With PET-OMat-S (machine-learned potential), we obtain for In2GaNAs2 (Imm2) (+1.6% biaxial strain in the (010) plane) a strain energy of 4.084 meV per atom and a mean biaxial stress (tension positive) of 1.808 GPa.
With EAM (force field), we obtain for CsCl-type cobalt aluminide (+1% uniaxial strain parallel to [111]) a strain energy of 1.013 meV per atom and a uniaxial stress σ (positive in tension) of 2.925 GPa.
Calculations on zinc(II) sulfide (P63mc) (biaxially strained by -0.8% in the (0001) plane) with PBEsol yield a strain energy of 1.539 meV per atom and a mean biaxial stress (tension positive) of -1.312 GPa.
With r²SCAN, we obtain for half-Heusler BiCoZr (+1.5% uniaxial strain parallel to [110]) a strain energy of 2.156 meV per atom and a uniaxial stress σ (positive in tension) of 2.396 GPa.
With LDA, we obtain for H4NF (P63mc) (-0.5% biaxial strain in the (0001) plane) a strain energy of 0.034 meV per atom and a mean biaxial stress (tension positive) of -0.188 GPa.
With PBEsol, we obtain for GaInN2 (P3m1) (-1.5% uniaxial strain parallel to [11-20]) a strain energy of 1.918 meV per atom and a uniaxial stress σ (positive in tension) of -3.000 GPa.
Calculations on trigonal selenium (P3221) (biaxially strained by -1% in the (0001) plane) with r²SCAN+rVV10 yield a strain energy of 0.543 meV per atom and a mean biaxial stress (tension positive) of -0.222 GPa.
With MACE-MPA-0 (machine-learned potential), we obtain for GaScO3 (P63/mmc) (-1% uniaxial strain parallel to [0001]) a strain energy of 0.575 meV per atom and a uniaxial stress σ (positive in tension) of -1.620 GPa.
Calculations on chalcopyrite cadmium silicon arsenide (I-42d) (biaxially strained by +3% in the (001) plane) with PBE yield a strain energy of 9.948 meV per atom and a mean biaxial stress (tension positive) of 2.100 GPa.
Calculations on fluorite-type cobalt disilicide (Fm-3m) (biaxially strained by -1.5% in the (001) plane) with SevenNet-0 (machine-learned potential) yield a strain energy of 0.476 meV per atom and a mean biaxial stress (tension positive) of -0.480 GPa.
With PET-OMat-S+D3(BJ) (machine-learned potential), we obtain for CrCaLiF6 (P-31c) (strained +6.75% in shear between [1-100] and [0001]) a strain energy of 8.321 meV per atom and a τ_shear of 3.115 GPa.
Calculations on SnPbSeTe (P4/mmm) (biaxially strained by +2.4% in the (001) plane) with PET-OMat-S (machine-learned potential) yield a strain energy of 11.72 meV per atom and a mean biaxial stress (tension positive) of 2.314 GPa.
With MEAM (force field), we obtain for Mn2CoFe (F-43m) (biaxially strained by +1% in the (111) plane) a strain energy of 2.445 meV per atom and a mean biaxial stress (tension positive) of 3.300 GPa.
With PBE, we obtain for AlSc5N6 (C2/m) (uniaxial strain ∥ [100]: +1%, transverse dimensions constant) a strain energy of 1.303 meV per atom and a uniaxial stress σ (positive in tension) of 3.879 GPa.
Calculations on Ni3PdGe2Si2 (Pm) (biaxially strained by +2% in the (001) plane) with MACE-MPA-0 (machine-learned potential) yield a strain energy of 5.932 meV per atom and a mean biaxial stress (tension positive) of 3.391 GPa.
Calculations on Ge3C (P3m1) (strained +2.25% in shear between [11-20] and [1-100]) with MACE-MPA-0 (machine-learned potential) yield a strain energy of 0.784 meV per atom and a τ_shear of 0.650 GPa.
Calculations on 4H-SiC (P63mc) (+3.6% biaxial strain in the (0001) plane) with r²SCAN yield a strain energy of 46.66 meV per atom and a mean biaxial stress (tension positive) of 19.17 GPa.
Calculations on PtCoFe6 (P4/mmm) (biaxially strained by +2% in the (001) plane) with PBEsol (remark: doubtful) yield a strain energy of 5.467 meV per atom.
With r²SCAN, we obtain for Ti3NbO8 (C2/m) (biaxially strained by +2.4% in the (100) plane) a strain energy of 12.01 meV per atom and a mean biaxial stress (tension positive) of 7.686 GPa.
With PBEsol, we obtain for ZnNaP (P4/nmm) (+3% uniaxial strain parallel to [001]) a strain energy of 2.952 meV per atom and a uniaxial stress σ (positive in tension) of 1.833 GPa.
With SevenNet-l3i5 (machine-learned potential), we obtain for a 2D sheet of TiCoO2Br2 (uniaxially strained in-plane by -2%, normal to a shortest lattice vector) a strain energy of 3.293 meV per atom and a 2D uniaxial stress σ (positive in tension) of -2.421 N/m.
Calculations on Au2Pd2Pt3Ni (Fmm2) (biaxially strained by +2.25% in the (010) plane) with MACE-MPA-0 (machine-learned potential) yield a strain energy of 13.81 meV per atom and a mean biaxial stress (tension positive) of 5.795 GPa.
With MACE-MPA-0 (machine-learned potential), we obtain for SrBaRu2O6 (P4/mmm) (-1.5% biaxial strain in the (001) plane) a strain energy of 4.086 meV per atom and a mean biaxial stress (tension positive) of -3.433 GPa.
With PBE, we obtain for Mg2PBr (P3m1) (biaxially strained by -1.2% in the (0001) plane) a strain energy of 2.436 meV per atom and a mean biaxial stress (tension positive) of -1.382 GPa.